First-principles data

alpha-cristobalite SiO2 (101) surface carrying 4.9 × 10¹⁴ single silanols/cm², band of the umbrella of CH3 bonded to Si (one mode per cell) at the reacting site after the step O-H* + SiMe2(NMe2)2 → O-SiMe(NMe2)2* + CH4, 1.6 nm² cell
functional: DFT (PBEsol)
remark: not checked against measurements; the product may have lower forms
infrared intensity (per cell, field normal to the surface): 7.1 km/mol

H-passivated Si(111) surface with one H bonded to each top-layer Si, band of the rock of CH3 bonded to Si (mixed with the antisymmetric Si-C stretch of CH3 bonded to Si; the 3rd highest in wavenumber of 3 such; 3 modes per cell) at the reacting site after the step Si-H* + SiMe3(NMe2) → Si-SiMe3* + HNMe2, 1.2 nm² cell
functional: DFT (PBEsol)
remark: not checked against measurements; the product may have lower forms
infrared intensity (per cell, field normal to the surface): 0.0 km/mol